Computed values

## IGZO (R3m, no. 160)
r2SCAN meta-GGA results
wavenumber of the lowest-lying optical phonon at the Brillouin zone centre (negative if imaginary): 90.06 1/cm
Tr(κ_L)/3 at 300 K: 22.41 W m-1 K-1
κ_L (⊥ c, 300 K): 25.00 W m-1 K-1
κ_ph ∥ c at 300 K: 17.23 W m-1 K-1
mean κ_lat of the monoisotopic crystal at T = 300 K: 22.89 W m-1 K-1

## W3NbSi2C6 (P3m1, no. 156)
GGA-PBEsol results
wavenumber of the lowest-lying optical phonon at the Brillouin zone centre (negative if imaginary): 35.66 1/cm

## TiNbAu (P4/nmm, no. 129)
GGA-PBEsol results
wavenumber of the lowest-lying optical phonon at the Brillouin zone centre (negative if imaginary): 83.54 1/cm
ab-plane electron-phonon resistivity at 300 K: 21.29 μΩ cm
phonon-induced electrical resistivity in the c direction at 300 K: 42.42 μΩ cm
λ_e-ph: 0.557
electron mean free path at 300 K: 3.963 nm

## CaPtIn5 (P4/mmm, no. 123)
PET-OMat-S (machine-learned potential) results
wavenumber of the lowest-lying optical phonon at the Brillouin zone centre (negative if imaginary): 57.63 1/cm

## Ca4Nb2O9 (P63/m)
r2SCAN meta-GGA results
wavenumber of the lowest-lying optical phonon at the Brillouin zone centre (negative if imaginary): -75.22 1/cm
average high-frequency dielectric constant: 3.639
direction-averaged n(0): 1.908
signed birefringence (n_ε − n_ω): -0.129

## Mg2CdO3 (P4/nmm, no. 129)
r2SCAN meta-GGA results
wavenumber of the lowest-lying optical phonon at the Brillouin zone centre (negative if imaginary): 76.04 1/cm
Tr(κ_L)/3 at 300 K: 6.557 W m-1 K-1
κ_L (⊥ c, 300 K): 7.918 W m-1 K-1
κ_ph ∥ c at 300 K: 3.836 W m-1 K-1
mean κ_lat of the monoisotopic crystal at T = 300 K: 6.643 W m-1 K-1

## TaAu (P4/mmm, no. 123)
PET-OMat-S (machine-learned potential) results
wavenumber of the lowest-lying optical phonon at the Brillouin zone centre (negative if imaginary): 101.1 1/cm

## Ga5PAs3Sb (Imm2, no. 44)
r2SCAN meta-GGA results
wavenumber of the lowest-lying optical phonon at the Brillouin zone centre (negative if imaginary): 54.76 1/cm